Crystal	System	Theory	Remark	Ground-state Al partial charge from intrinsic atomic orbitals [e]
Al$_2$O$_3$/In$_{0.5}$Ga$_{0.5}$As(001) with the substrate ending in a cation plane	Al atom (bonded to 3 O at 1.70 to 1.80 Å and 1 In at 2.79 Å; 1.9 Å from the defect's centre; 2.6 Å into the amorphous Al2O3 from the interface) at an O vacancy (charge 0; 0.8 Å into the amorphous Al2O3 from the interface) in a stack	HSE06	one small model of the interface; the alloy is an ordered stand-in; atoms move off their sites	1.14
bilayer of a-HfO$_2$ on top of a-Al$_2$O$_3$	Al atom (bonded to 3 O at 1.84 to 1.85 Å; 1.8 Å from the defect's centre; at the interface) at an O vacancy (charge 0; 0.5 Å into the amorphous HfO2 from the interface) in a stack	HSE06	one small model of the interface	0.78
a-Al$_2$O$_3$/β-Ga$_2$O$_3$($\bar{2}$01)	Al atom (bonded to 5 O at 1.80 to 1.90 Å; 3.4 Å from the defect's centre; 4.0 Å into the amorphous Al2O3 from the interface) at an O vacancy (charge 0; 1.9 Å into the amorphous Al2O3 from the interface) in a stack	HSE06	one small model of the interface; the glass has partly ordered	1.31
Al2O3 on 4H-SiC(0001)	Al atom (bonded to 2 O at 1.77 to 1.94 Å, 1 C at 1.98 Å and 1 Al at 2.62 Å; 1.5 Å from the defect's centre; 1.2 Å into the amorphous Al2O3 from the interface at the C face (000-1) of 4H-SiC) at an O vacancy (charge 0; 1.8 Å into the amorphous Al2O3 from the interface at the C face (000-1) of 4H-SiC) in a stack	HSE06	one small model of the interface	0.74
Al2O3 on Si(001)	Al atom (bonded to 4 O at 1.69 to 1.82 Å; 3.3 Å from the defect's centre; 2.7 Å into the amorphous Al2O3 from the interface) at a Si dangling bond (backed by two Si and one O) with P in place of the Si (charge 0; 0.5 Å into the Si from the interface) in a stack	HSE06	one small model of the interface	1.31